First-principles data

We ran PBE0 on K2LiScSb2 (space group P-4m2) and found that its energy of formation is -0.82 eV per atom.
When Rb2BaAs2 (space group R3m) is calculated with DFT-HSE06, the energy of formation is -0.69 eV per atom.
We ran DFT-r2SCAN on ordered In0.5Ga1.5Te3 (space group Cm) and found that its energy of formation is -0.40 eV per atom.
We ran DFT-r2SCAN on Li3AuS2 (space group P4_2/mcm) and found that its energy of formation is -1.16 eV per atom.
When LiMg3Mn2Te6 (space group P1) is calculated with DFT-r2SCAN, the energy of formation is -0.80 eV per atom.
When Ba4Fe4O11 (space group Cmmm) is calculated with DFT-r2SCAN, the energy of formation is -2.28 eV per atom.
When SrMn4O8 (space group I4/m) is calculated with PBE+U, the energy of formation is -2.02 eV per atom.
We ran DFT-r2SCAN on ordered TlMo3Te1.5S1.5 (space group P-62m) (NSP calculation) and found that its energy of formation is -0.52 eV per atom.
We ran DFT-r2SCAN on Cs3RhTl2Pb2 (space group P4/mmm) and found that its energy of formation is -0.22 eV per atom.
We ran DFT-PBE on Ag4Sn3Se5 (space group R3m) and found that its energy of formation is -0.22 eV per atom.
When Sr2RhAs (space group Cmcm) is calculated with DFT-r2SCAN, the energy of formation is -0.82 eV per atom.
We ran DFT-r2SCAN on ordered Zr3Sn0.5Si0.5 (space group Pm-3) and found that its energy of formation is -0.36 eV per atom.
When TiNi2Cu (space group Pmmn) is calculated with DFT-r2SCAN, the energy of formation is -0.33 eV per atom.
We ran DFT-PBE on HfFe3B2 (space group P6/mmm) and found that its energy of formation is -0.48 eV per atom.
When Ca3PrPd2Zn2 (space group P4/mmm) is calculated with DFT-r2SCAN, the energy of formation is -0.47 eV per atom.
When Er3Ni2Al2Si2 (space group Pm) is calculated with DFT-r2SCAN, the energy of formation is -0.64 eV per atom.
When HgAu2SeS (space group Cm) is calculated with r2SCAN+rVV10, the energy of formation is -0.12 eV per atom.
We ran DFT-PBE on KLiSe (space group P4/nmm) and found that its energy of formation is -1.23 eV per atom.
When La2Ru3Rh (space group R-3m) is calculated with DFT-PBEsol, the energy of formation is -0.23 eV per atom.
We ran DFT-r2SCAN on ThAlSi (space group P-6m2) and found that its energy of formation is -0.59 eV per atom.
When Al4SiAs2S (space group I-42m) is calculated with HSE06+D3, the energy of formation is -0.46 eV per atom.
When ZnNiFe4O8 (space group R3m) is calculated with DFT-r2SCAN, the energy of formation is -1.60 eV per atom.
When KCr3Te3 (space group P6_3/m) is calculated with DFT-PBE, the energy of formation is -0.38 eV per atom.
When VRu3PtBe3 (space group R-3m) is calculated with DFT-r2SCAN, the energy of formation is -0.39 eV per atom.